crystal & space group & case & functional & remark & Al self-force constant (same in all directions) [eV/Å²] \\
\hline
zinc-blende indium(III) arsenide & F$\bar{4}$3m & interstitial aluminum, q = +3 & r2SCAN meta-GGA & the host's gap nearly or wholly closes in this functional & 6.3 \\